Computed values

α-cristobalite SiO2(101) with a single-silanol density of 4.9 nm⁻², reaction O-AlBr2* + H → O-AlBr* + HBr (ligand's removal by a hydrogen atom; following O-H* + AlBr3 → O-AlBr2* + HBr; the grafted Al is bonded to one O and one OH of the surface), periodic cell with a 1.63 nm² cross section | HSE06-D3(BJ)//r2SCAN+rVV10 (remark: not checked against measurements) | activation barrier (from the adsorbed state): 0.68 eV | transition-state energy (relative to the separated reactants): 0.67 eV | reverse barrier (from the adsorbed products): 0.09 eV | overall barrier (largest rise from any state to a later one, desorption included): 0.96 eV
clean strained-Si (001) surface (2×1, +1.5% in-plane strain), reaction AsH3(g) → AsH2* + H* (dissociative adsorption) at the two atoms of one dimer (bare Si and bare Si), 2.44 nm² slab cell | HSE06-D3(BJ)//r2SCAN+rVV10 (remark: r2SCAN+rVV10 missed its lab check on barriers) | activation barrier (from the adsorbed state): 0.61 eV | transition-state energy (relative to the separated reactants): -0.57 eV | reverse barrier: 2.05 eV